Mg3Au12In (space group P4/mmm), neutral Au interstitial, 32-atom cell, from the pure elements / SG4 (remark: doubtful: it includes the strain energy of another functional's geometry) / formation energy: 2.24 eV
Ca3YPt4 (space group I4/mmm), neutral V_Ca (8-fold site), vs. pure elements, 32 atoms/cell / HSE06 (remark: doubtful: it includes the strain energy of another functional's geometry) / formation energy: 3.15 eV
Hf2Zr2S5Se3 (space group Pm), neutral S_Se (site 3 of 3), vs. pure elements, 24 atoms/cell / rev-vdW-DF2 (remark: doubtful: it includes the strain energy of another functional's geometry) / formation energy: -0.56 eV
Ga8Te3Se5 (space group Pm), neutral Se_Te (site 2 of 3), vs. pure elements, 32 atoms/cell / TM (remark: doubtful: it includes the strain energy of another functional's geometry) / formation energy: -0.57 eV